{"formula": "gallium zinc oxide (amorphous, 1 Ga per 1 Zn)", "case": "O atom (neighbours Ga at 1.94 Å (which has 4 O), Zn at 2.01 Å (4 O), Zn at 2.04 Å (4 O), Ga at 2.14 Å (4 O); 2.61 Å from the defect) at an O vacancy (charge 0; the missing O was bonded to 3 Ga; nearest metals Ga at 1.6 Å, Ga at 1.7 Å, Ga at 2.4 Å, Zn at 3.0 Å and Zn at 3.4 Å), broadening of 1 eV, energy axis shifted so the ZnO peak matches experiment", "xc": "r2SCAN with half a core hole", "remark": "such values missed their lab check; a learned potential made the glass", "O K-edge absorption onset at a cross section of 0.25 Mb [eV]": 532.23, "center of mass of the O K-edge XAS spectrum between 528 and 548 eV [eV]": 538.91, "energy position of peak 1 of 2 in the O K-edge X-ray absorption near-edge structure [eV]": 534.2, "photon energy of O K-edge absorption peak 2 of 2 [eV]": 543.2}
{"formula": "BP", "sg": "#216", "case": "interstitial Cu at the core of the 30° Shockley partial dislocation with P core atoms, Burgers vector 1/6⟨112⟩, line along ⟨110⟩, glide plane (111), core structure: glide set, with its core atoms paired along the line, one defect per 12.8 Å of line", "xc": "r2SCAN", "distance between Cu and its closest neighboring atom at the core, charge -1 [Å]": 2.09, "Löwdin charge on Cu at the dislocation core in charge state -1 [e]": 0.88, "distance of the lowest-energy site from the dislocation core centre, charge state -1 [Å]": 0.4, "excess Voronoi volume of its most stable site in the clean dislocation core, for charge state -1 [%]": 3.8}
{"formula": "surface reaction Al(CH₃)₃(ads) + MoCl₅(ads) → Al(CH₃)₃Cl(ads) + MoCl₄(ads) on Mo(111)", "xc": "rev-vdW-DF2", "remark": "this method puts whole depositions too far uphill", "reaction energy at infinite separation of the adsorbed species [eV]": 0.96}
{"formula": "GaInAs₂", "case": "struck As lattice atom, CuAu-type ordered zinc blende, 2 Ga + 2 In nearest neighbours, 144-atom supercell, 0 K, PKA along [1 -0.03 0.14], 47° from the nearest bond, impact parameter 1.8 Å to the Ga atom 4.5 Å ahead along the path, single trajectory at E_PKA = 11.9 eV", "xc": "r2SCAN", "remark": "not checked against measurements", "stored energy of the relaxed damage [eV]": 5.54}
{"formula": "Ge4Se3S", "sg": "P-1", "case": "Ti on Ge's site, an ordered alloy, on the 2i site with 1 S + 2 Se neighbours at a mean 2.53 Å", "xc": "r2SCAN+rVV10 with HSE06 band edges", "remark": "less sure for a partly filled d or f shell; this method missed its lab check", "donor level (+/0) above Ev [eV]": 0.66, "donor level (+/0) below Ec [eV]": 0.79, "acceptor level (0/−) above Ev [eV]": 1.20, "acceptor level (0/−) below Ec [eV]": 0.26}
{"formula": "non-crystalline In–Ga–Zn oxide with [In]:[Ga]:[Zn] = 1:4:1", "case": "Ga atom (bonded to 4 O at 1.80 to 1.93 Å), quenched, defect-free, sample ID 7", "xc": "HSE06 on r2SCAN geometries", "remark": "such values missed their lab check; a learned potential made the glass", "⁷¹Ga quadrupole coupling constant (C_Q) [MHz]": -31.3}
{"formula": "non-crystalline In–Ga–Zn oxide with [In]:[Ga]:[Zn] = 3:2:1", "case": "O atom (bonded to 2 In and 1 Ga; 3.30 Å from the defect) at interstitial H (charge -1; as H on metal; nearest metals Ga at 1.6 Å, Ga at 2.9 Å, In at 3.0 Å, Zn at 3.5 Å and Ga at 3.5 Å)", "xc": "HSE06 on r2SCAN geometries", "remark": "such values missed their lab check; a learned potential made the glass; usually not the lowest form at this charge", "electric quadrupole coupling constant C_Q of the O-17 nucleus [MHz]": 6.24}
{"formula": "wurtzite AlN", "case": "complex formed by a Ga dopant on an Al site and a N vacancy defect (Ga_Al–Vac_N), charge +2, spin 1/2, about Cs symmetry, nucleus: Al with 4 N at 1.87 to 1.91 Å, 3.02 Å from the atom with the most spin, mean of 2 alike", "xc": "r2SCAN on HSE06 geometries", "remark": "rough, as it's sensitive to the k-mesh; the isotropic part lacks core polarization", "isotropic hyperfine parameter a for ²⁷Al [MHz]": 9.86, "b(²⁷Al) = (A∥ − A_iso)/2 [MHz]": 0.75}